Computed values

WMoRhCu in Pmmm, using the WMoRhPt cell parameters | r2SCAN meta-GGA | calculated band gap: 0.0 eV
B2AsSb in R3m, +1.5% strain applied along the [1-100] axis | HSE06 hybrid DFT | calculated band gap: 1.2 eV
LaGaCO in R-3m | DD-RSH-CAM | calculated band gap: 1.6 eV
Cs3RbPd2Te4 in C2, at p = 1 GPa | r2SCAN meta-GGA | calculated band gap: 1.0 eV
LiO2Cl in Cmcm, at p = 2 GPa | evGW0@r2SCAN | calculated band gap: 6.7 eV
SrCuP in P-6m2 | DFT (PBEsol) | calculated band gap: 0.0 eV
Sc3Rh2In3 in P-62m | PBEsol+DMFT | calculated band gap: 0.0 eV
LaZr2Ir2 in I4/mmm, using the LaTa2Ir2 cell parameters | vdW-DF2 | calculated band gap: 0.0 eV